Cu$_{2}$SnTe$_{2}$ (C2/c) by r²SCAN shifted to the HSE06 gap+SOC => theoretical onset above band gap 0.16 eV, onset of direct absorption at 10 per μm 0.96 eV, direct absorption at 589 nm 44 per μm, efficiency of an ideal solar cell 0.5 μm thick by direct absorption 8.1 %